ωB97M-V/SMD//B3LYP-D4 run on H3O⁺-promoted hydrolysis of the Si–O bond in the Ga silicate model cluster Si(OH)3-OGa(OH)2(H2O) in water, associative pathway, 3 additional explicit waters, etchant concentration 1 mol/L (remark: this method missed its lab check; includes the metal's uptake of water; the metal may hold too few waters; forms with a further bridge, which can be much lower, were left out) finished: electronic energy of the second intermediate (adduct) relative to the isolated reactants = -73.6 kJ/mol